DFT results

Crystal, Case, Method, Remark, Vertical emission energy for radiative capture of a hole by the defect in charge state 0 [eV], Vertical photoionisation energy for hole release from charge state +1 [eV]
bixbyite In2O3, "Co_In center, on the In site with 6 O neighbours at a mean 2.18 Å, net spin 3 μB at charge +1 and 4 μB at charge 0, in a metastable form at charge +1", DD-r2SCAN, the host also self-traps holes; such values missed their lab check, 0.09, 1.79